DFT results

With GGA-PBEsol, we obtain for tetragonal KAgF₃ (potassium trifluoroargentate(II)) (No. 140) a unit-cell parameter a of 6.112 Å, a lattice parameter c of 8.594 Å, a D_calc of 4.220 g/cm^3, an average nearest-neighbor distance of 2.331 Å and an average distance from K to its 12 nearest neighbors of 3.050 Å.
Calculations on orthorhombic Mg₃Zn₄O₇ (No. 44) with r²SCAN yield a unit-cell parameter a of 3.229 Å, a unit cell dimension b of 22.52 Å and a lattice parameter c of 4.547 Å.
With r²SCAN, we obtain for Mg substituting for Li (site 1 of 2) in rhombohedral NaLi₂InF₆ (No. 146) (substituted fraction x = 1/8) a unit-cell parameter a of 5.329 Å, a lattice parameter c of 14.12 Å, an average nearest-neighbor distance at the 3-coordinate dopant site of 1.944 Å and a ΔV_atom/V_atom of -0.009 %.
With r²SCAN, we obtain for Ti substituting for Hf in a sheet of HfTaS₂Se₂ (substituted fraction x = 1/6) a unit-cell parameter a of 3.551 Å, a unit cell dimension b of 6.177 Å, a z_max − z_min of the atomic positions of 3.191 Å, an average nearest-neighbor distance at the 6-coordinate dopant site of 2.546 Å and a per-atom area change ΔA/A0 of -0.575 %.
With r²SCAN, we obtain for Sb substituting for Sn (site 1 of 3) in monoclinic Sn₃Ge₁₃ (No. 8) (substituted fraction x = 1/6) a unit-cell parameter a of 14.40 Å, a unit cell dimension b of 8.338 Å, a lattice parameter c of 7.158 Å, an average nearest-neighbor distance at the 4-coordinate dopant site of 2.694 Å and a ΔV_atom/V_atom of 0.876 %.
Calculations on TaNbRu4Rh2 (Pmm2) with r²SCAN yield a unit-cell parameter a of 3.874 Å, a unit cell dimension b of 3.881 Å and a lattice parameter c of 7.702 Å.
Calculations on trigonal W₃MoSeTe₇ (No. 156) with r²SCAN+rVV10 yield a unit-cell parameter a of 3.507 Å and a lattice parameter c of 28.16 Å.
With r²SCAN, we obtain for cubic antiperovskite Sr₃SnO a unit-cell parameter a of 5.148 Å. Experiment gives it a = 5.12 Å (perovskite type, X-ray diffraction).
Calculations on Sc substituting for Ta in triclinic Zr₂TaMoC₄ (No. 1) (substituted fraction x = 1/4) with r²SCAN yield a unit-cell parameter a of 3.222 Å, a unit cell dimension b of 5.575 Å, a lattice parameter c of 5.586 Å, an average nearest-neighbor distance at the 6-coordinate dopant site of 2.306 Å and a ΔV_atom/V_atom of 0.542 %.
Calculations on tetragonal TaPt₄ (No. 87) with r²SCAN yield a unit-cell parameter a of 6.300 Å, a lattice parameter c of 3.925 Å, a D_calc of 20.49 g/cm^3, an average nearest-neighbor distance of 2.772 Å and a closest atom–atom distance of 2.769 Å.
Calculations on As substituting for S (site 2 of 4) in hexagonal SnW₂MoS₈ (No. 187) (substituted fraction x = 1/24) with r²SCAN+D3(BJ) yield a unit-cell parameter a of 3.280 Å, a lattice parameter c of 24.38 Å, an average nearest-neighbor distance at the 3-coordinate dopant site of 2.543 Å and a ΔV_atom/V_atom of -0.438 %.
With r²SCAN, we obtain for N substituting for O (1-fold site) in RbInMo2O8 (P-3m1) (1 in 24) a unit-cell parameter a of 5.862 Å, a lattice parameter c of 7.597 Å, a mean separation between the doped site and its nearest neighbour (NN) of 1.791 Å and a ΔV_atom/V_atom of 0.254 %.